Relaxed structures from a DFT study of an O vacancy near the interface of amorphous SiO2 on β-Ga2O3(-201)

They can include metastable forms and reference structures, such as a clean host or a free molecule. Learned potentials proposed many of the starting structures, and made any amorphous part.

A reaction's end (Ga60H2O155Si33, charge +2), relaxed in HSE06:
250
Lattice="10.5862 0 0 0.3246 10.5813 0 0 0 27.0751" pbc="T T T"
Ga 7.986 0.588 0.345
Ga 4.109 6.802 0.286
Ga 10.251 2.902 0.619
Ga 1.75 4.758 0.67
O 9.759 1.126 0.835
O 3.499 5.154 0.858
O 5.817 7.158 0.913
O 8.045 9.395 0.888
O 1.403 3.038 1.132
O 8.977 6.551 1.051
O 2.054 0.332 1.215
Ga 6.378 8.825 1.281
O 10.763 8.893 1.256
O 6.935 1.623 1.404
O 3.047 7.979 1.369
O 4.101 2.369 1.483
O 6.283 4.471 1.467
O 5.138 10.093 1.519
O 9.068 3.86 1.583
O 0.833 5.966 1.691
Ga 0.131 0.088 2.247
Ga 4.547 4.075 2.209
Ga 5.309 1.203 2.311
Ga 7.429 3.224 2.268
Ga 6.574 6.097 2.333
Ga 9.033 8.455 2.253
Ga 2.457 2.087 2.395
Ga 1.49 7.535 2.39
Ga 3.518 9.596 2.376
Ga 9.683 5.466 2.52
O 7.19 8.004 2.966
O 9.511 10.058 3.245
O 0.767 1.519 3.307
O 1.715 9.285 3.299
O 2.97 3.66 3.411
O 5.074 5.664 3.393
O 10.034 7.289 3.414
O 3.458 0.721 3.451
O 5.768 2.862 3.452
O 7.953 5.335 3.456
O 6.335 0.11 3.648
O 8.496 2.292 3.649
O 10.696 4.398 3.746
O 4.506 8.546 3.695
O 2.296 6.539 3.805
Ga 8.013 0.612 4.125
Ga 10.197 2.696 4.143
Ga 1.832 4.81 4.207
Ga 4.034 6.862 4.231
Ga 6.181 9.04 4.221
Ga 1.579 9.347 5.159
Ga 3.422 0.894 5.277
Ga 5.595 3.056 5.252
Ga 7.78 5.186 5.285
Ga 9.946 7.279 5.263
O 5.08 1.388 5.879
O 7.273 3.529 5.888
O 9.457 5.634 5.917
O 1.023 7.748 5.894
O 3.198 9.821 5.893
O 0.411 10.544 5.925
O 7.893 0.702 6.028
O 10.084 2.791 6.037
O 8.74 8.463 6.01
O 2.284 2.082 6.119
O 4.44 4.204 6.115
O 1.676 4.872 6.094
O 6.601 6.371 6.055
O 3.866 6.989 6.089
O 6.028 9.145 6.067
Ga 0.678 1.516 6.913
Ga 9.408 10.013 6.915
Ga 2.097 6.588 7.026
Ga 6.091 0.347 7.087
Ga 8.291 2.431 7.102
Ga 2.89 3.634 7.133
Ga 10.501 4.516 7.096
Ga 5.065 5.746 7.084
Ga 7.209 7.891 7.092
Ga 4.283 8.758 7.058
O 9.598 1.102 7.976
O 3.262 5.387 8.117
O 5.464 7.541 8.076
O 2.764 8.087 8.112
O 7.612 9.685 8.069
O 4.827 10.334 8.132
O 6.756 1.847 8.17
O 1.076 3.293 8.162
O 8.944 3.926 8.159
O 0.541 6.071 8.151
O 8.231 6.809 8.337
O 10.381 8.977 8.288
O 1.568 0.45 8.42
O 3.889 2.586 8.422
O 6.071 4.704 8.365
Ga 9.924 7.263 8.826
Ga 1.58 9.208 8.771
Ga 7.766 5.119 8.897
Ga 3.335 0.921 8.98
Ga 5.581 3.034 8.978
Ga 10.32 0.631 9.58
Ga 3.064 5.599 9.947
Ga 5.26 7.733 9.912
Ga 7.319 9.947 9.87
Ga 0.873 3.489 10.014
O 6.961 8.209 10.403
O 8.71 0.019 10.457
O 4.742 6.067 10.475
O 0.993 9.716 10.504
O 2.545 3.976 10.629
O 0.383 1.87 10.705
O 9.812 7.363 10.698
O 4.146 8.964 10.666
O 3.122 1.188 10.804
O 7.624 5.239 10.78
O 1.984 6.905 10.774
O 5.991 0.466 10.901
O 5.562 3.287 10.851
O 10.306 4.608 10.982
H 8.474 0.723 11.078
H 8.07 2.596 11.368
Ga 7.947 7.076 11.561
Ga 0.453 6.216 11.707
Ga 5.682 5.012 11.754
Ga 2.804 8.316 11.823
Ga 10.242 9.169 11.753
Ga 4.624 10.528 11.94
Ga 1.454 0.823 12.008
Ga 3.517 2.877 11.984
Ga 8.704 4.11 11.998
Ga 6.367 1.985 12.118
O 8.589 8.741 12.396
O 6.35 6.531 12.602
O 2.844 10.002 12.616
O 10.343 0.214 12.71
O 4.69 1.636 12.82
O 4.181 4.469 12.826
O 8.941 5.995 12.938
O 0.682 7.933 12.863
O 1.929 2.384 12.985
O 1.407 5.238 13.026
O 3.664 7.283 13.085
O 6.915 3.716 13.228
O 5.616 9.415 13.176
O 7.505 0.796 13.315
O 9.666 3.064 13.366
Ga 7.389 9.572 13.465
Ga 9.228 1.307 13.621
Ga 0.806 3.628 13.731
Ga 3.094 5.684 13.662
Ga 5.407 7.661 13.77
Si 8.377 6.63 14.398
Si 0.525 7.945 14.507
O 7.354 7.917 14.473
Si 6.933 3.946 14.869
O 9.722 7.308 15.031
O 0.813 9.456 14.976
O 1.616 6.928 15.104
O 7.756 5.326 15.159
O 0.689 4.265 15.436
O 4.837 7.258 15.441
O 9.306 0.629 15.527
O 7.619 2.612 15.533
O 5.461 4.049 15.542
O 3.097 5.209 15.647
Si 1.455 5.551 15.977
Si 0.513 10.526 16.136
O 1.177 1.201 16.321
Si 8.072 1.369 16.449
O 3.207 2.868 16.438
Si 4.141 4.171 16.447
Si 4.859 8.076 16.792
O 3.913 9.42 16.832
O 6.901 0.364 16.887
O 6.394 8.524 17.135
Si 2.137 2.069 17.345
O 0.91 5.964 17.4
O 0.399 9.661 17.46
O 8.926 1.782 17.723
O 4.427 4.657 17.956
O 4.252 7.219 18.037
Si 6.759 9.816 18.02
O 3.073 1.118 18.214
O 8.082 4.171 18.201
Si 3.812 10.159 18.287
O 1.296 2.994 18.363
O 9.12 6.451 18.737
O 6.452 6.15 18.825
Si 10.737 6.315 18.794
O 5.366 10.159 18.818
Si 8.454 2.773 18.911
Si 4.848 5.97 18.856
Si 0.951 9.279 18.955
O 7.997 9.56 19.027
Si 7.876 5.49 19.13
O 2.54 9.527 19.093
O 0.725 7.725 19.268
O 7.091 2.198 19.562
Si 0.629 3.5 19.77
O 0.545 5.112 19.773
O 9.725 2.878 19.884
O 10.523 10.154 19.869
Si 8.98 9.819 20.303
O 4.279 5.941 20.36
O 7.87 4.978 20.655
O 8.05 0.452 21.148
Si 6.91 1.575 21.064
O 1.426 3.095 21.08
O 5.442 0.939 21.242
O 9.104 8.559 21.305
O 3.294 10.321 21.722
Si 7.272 4.368 22.041
Si 4.375 5.624 21.968
O 7.294 2.752 22.088
Si 4.124 0.839 22.175
O 5.715 4.751 22.175
O 3.527 2.317 22.262
Si 2.332 3.369 22.388
O 3.021 4.827 22.377
O 0.888 8.811 22.529
Si 9.833 8.655 22.761
Si 2.157 9.806 22.822
O 4.513 6.915 22.934
O 8.252 4.928 23.179
O 1.18 0.608 23.309
O 9.275 9.996 23.49
O 9.341 7.339 23.56
O 4.607 0.473 23.669
O 1.429 3.127 23.736
O 3.062 9.216 24.016
Si 8.27 6.239 24.122
O 6.744 6.693 24.23
Si 0.886 1.745 24.39
Si 5.222 7.185 24.398
O 9.892 1.614 24.721
Si 4.398 9.908 24.652
O 5.49 8.754 24.754
Si 8.981 0.247 24.87
O 7.658 0.714 25.636
O 8.704 5.821 25.605
O 4.298 6.607 25.574
O 1.608 1.45 25.828
O 9.92 9.719 25.907
O 4.053 10.539 26.105
O 0.232 7.237 26.305
O 1.799 9.384 26.325
Si 2.229 0.193 26.651
O 10.697 4.638 26.705
Si 0.365 8.79 26.676
Si 9.783 6.051 26.753

A reaction's end (Ga60H2O155Si33, charge +2), relaxed in HSE06:
250
Lattice="10.5862 0 0 0.3246 10.5813 0 0 0 27.0751" pbc="T T T"
Ga 4.118 6.813 0.291
Ga 7.994 0.595 0.357
Ga 10.261 2.906 0.637
Ga 1.759 4.766 0.682
O 9.77 1.129 0.843
O 3.509 5.164 0.863
O 5.825 7.167 0.922
O 8.052 9.402 0.901
O 1.417 3.041 1.136
O 8.982 6.548 1.059
O 2.067 0.335 1.219
Ga 6.385 8.833 1.298
O 10.769 8.894 1.266
O 6.948 1.631 1.421
O 3.056 7.988 1.377
O 4.114 2.38 1.498
O 6.293 4.478 1.484
O 5.147 10.104 1.532
O 9.078 3.863 1.601
O 0.843 5.97 1.707
Ga 4.556 4.087 2.223
Ga 0.143 0.092 2.258
Ga 5.319 1.212 2.328
Ga 7.439 3.232 2.289
Ga 6.583 6.106 2.347
Ga 9.04 8.463 2.266
Ga 2.469 2.097 2.407
Ga 1.501 7.543 2.399
Ga 3.527 9.606 2.388
Ga 9.692 5.471 2.534
O 7.198 8.011 2.98
O 0.778 1.528 3.314
O 1.722 9.297 3.307
O 9.521 10.064 3.256
O 2.977 3.674 3.421
O 5.082 5.674 3.408
O 10.037 7.293 3.426
O 3.47 0.735 3.465
O 5.781 2.871 3.471
O 7.96 5.341 3.473
O 6.345 0.116 3.662
O 8.51 2.298 3.67
O 4.517 8.553 3.703
O 10.704 4.403 3.765
O 2.307 6.55 3.814
Ga 8.024 0.616 4.138
Ga 10.212 2.697 4.167
Ga 1.84 4.823 4.221
Ga 4.042 6.873 4.248
Ga 6.188 9.048 4.237
Ga 1.585 9.366 5.171
Ga 3.436 0.91 5.293
Ga 5.613 3.061 5.271
Ga 7.79 5.2 5.302
Ga 9.955 7.29 5.276
O 5.096 1.397 5.904
O 7.288 3.541 5.91
O 9.466 5.646 5.935
O 1.033 7.761 5.896
O 3.212 9.832 5.89
O 0.421 10.567 5.936
O 7.903 0.704 6.038
O 8.751 8.47 6.031
O 2.302 2.107 6.133
O 10.099 2.797 6.062
O 4.465 4.215 6.14
O 1.689 4.892 6.109
O 6.617 6.381 6.085
O 3.875 6.999 6.105
O 6.034 9.148 6.082
Ga 9.422 10.022 6.927
Ga 0.703 1.522 6.96
Ga 2.102 6.615 7.046
Ga 6.106 0.343 7.112
Ga 8.318 2.434 7.102
Ga 2.906 3.653 7.143
Ga 10.517 4.531 7.107
Ga 5.079 5.763 7.105
Ga 7.216 7.912 7.12
Ga 4.283 8.774 7.073
O 9.597 1.11 7.992
O 3.271 5.399 8.13
O 5.463 7.547 8.098
O 2.762 8.117 8.122
O 7.609 9.687 8.095
O 4.835 10.348 8.14
O 6.79 1.847 8.183
O 1.086 3.314 8.175
O 8.963 3.933 8.187
O 0.546 6.088 8.166
O 10.419 8.994 8.286
O 1.617 0.482 8.39
O 6.092 4.719 8.402
O 8.238 6.831 8.371
O 3.915 2.62 8.458
Ga 9.939 7.297 8.835
Ga 1.606 9.277 8.789
Ga 7.793 5.137 8.912
Ga 3.346 0.946 8.973
Ga 5.622 3.032 8.975
Ga 10.131 0.592 9.651
Ga 5.239 7.734 9.927
Ga 7.396 9.956 9.933
Ga 0.835 3.478 10.019
Ga 3.066 5.576 9.956
O 6.926 8.219 10.449
O 4.751 6.04 10.484
O 1.055 9.736 10.54
O 9.071 10.385 10.523
H 8.05 2.663 10.638
O 2.519 3.956 10.638
O 0.322 1.858 10.685
O 9.786 7.377 10.712
O 4.103 8.941 10.682
O 3.091 1.182 10.804
O 7.654 5.236 10.823
O 1.987 6.89 10.761
O 5.936 0.428 10.92
H 8.676 2.357 10.927
O 5.761 3.233 10.862
O 10.299 4.634 11.021
Ga 7.914 7.115 11.583
Ga 5.695 4.979 11.742
Ga 0.474 6.259 11.696
Ga 10.126 9.221 11.675
Ga 2.735 8.316 11.838
Ga 4.563 10.475 11.928
Ga 1.404 0.756 11.954
Ga 3.408 2.838 12.009
Ga 6.228 1.868 12.162
Ga 8.742 4.351 12.162
O 8.576 8.681 12.522
O 6.344 6.492 12.64
O 2.823 9.989 12.644
O 10.332 0.184 12.739
O 4.182 4.416 12.787
O 0.666 7.943 12.84
O 4.577 1.605 12.856
O 1.85 2.339 12.974
O 1.403 5.217 13.007
O 8.947 6.052 13.001
O 3.646 7.255 13.066
O 7.007 3.686 13.182
O 5.576 9.4 13.191
O 7.439 0.819 13.309
O 9.618 3.052 13.27
Ga 7.342 9.57 13.482
Ga 9.189 1.28 13.562
Ga 3.095 5.646 13.624
Ga 0.77 3.612 13.699
Ga 5.37 7.641 13.781
Si 8.347 6.683 14.456
O 7.285 7.923 14.536
Si 0.507 7.963 14.483
Si 6.947 3.941 14.846
O 0.833 9.46 14.969
O 1.574 6.917 15.077
O 9.694 7.373 15.057
O 7.755 5.324 15.157
O 0.637 4.257 15.396
O 9.294 0.634 15.495
O 7.609 2.611 15.528
O 5.448 4.048 15.459
O 4.795 7.242 15.455
O 3.068 5.185 15.593
Si 1.423 5.537 15.935
Si 0.511 10.54 16.11
O 1.167 1.221 16.297
Si 8.07 1.361 16.434
O 3.212 2.865 16.414
Si 4.139 4.172 16.396
Si 4.836 8.073 16.798
O 3.896 9.419 16.83
O 6.9 0.353 16.873
O 6.372 8.52 17.139
Si 2.134 2.077 17.324
O 0.897 5.93 17.371
O 0.386 9.694 17.445
O 8.924 1.778 17.707
O 4.444 4.669 17.896
Si 6.748 9.814 18.017
O 4.236 7.223 18.052
O 3.063 1.124 18.196
O 8.066 4.161 18.192
O 1.299 3.007 18.344
Si 3.799 10.166 18.28
O 9.113 6.44 18.713
Si 4.846 5.961 18.84
O 6.449 6.147 18.813
Si 10.731 6.308 18.762
O 5.355 10.172 18.809
Si 8.45 2.764 18.899
Si 0.938 9.286 18.932
O 7.982 9.555 19.027
Si 7.87 5.482 19.119
O 2.525 9.539 19.086
O 0.719 7.725 19.214
O 7.093 2.182 19.557
Si 0.629 3.506 19.754
O 0.543 5.118 19.757
O 9.726 2.878 19.863
O 10.511 10.142 19.86
O 4.279 5.903 20.344
Si 8.972 9.809 20.302
O 7.871 4.977 20.646
Si 6.914 1.566 21.063
O 1.417 3.102 21.068
O 8.052 0.443 21.15
O 5.448 0.926 21.248
O 9.099 8.552 21.307
O 3.298 10.306 21.718
Si 7.278 4.364 22.035
Si 4.378 5.609 21.96
O 7.303 2.748 22.079
Si 4.12 0.833 22.17
O 3.521 2.311 22.226
O 5.719 4.74 22.171
Si 2.329 3.362 22.375
O 3.022 4.819 22.373
O 0.885 8.805 22.526
Si 9.831 8.652 22.763
Si 2.158 9.797 22.819
O 4.517 6.901 22.923
O 8.257 4.925 23.174
O 1.184 0.602 23.301
O 9.277 9.992 23.497
O 9.34 7.335 23.563
O 4.584 0.489 23.674
O 1.437 3.117 23.728
O 3.06 9.209 24.016
Si 8.272 6.232 24.125
O 6.744 6.678 24.233
Si 0.898 1.734 24.39
Si 5.225 7.185 24.387
Si 4.398 9.903 24.647
O 9.905 1.605 24.727
O 5.503 8.759 24.711
Si 8.987 0.243 24.879
O 7.668 0.718 25.647
O 8.71 5.815 25.607
O 4.302 6.63 25.575
O 1.631 1.44 25.821
O 9.922 9.713 25.915
O 4.064 10.513 26.111
O 0.234 7.234 26.314
O 1.801 9.38 26.332
Si 2.241 0.184 26.656
O 10.702 4.64 26.718
Si 0.368 8.787 26.686
Si 9.784 6.049 26.761
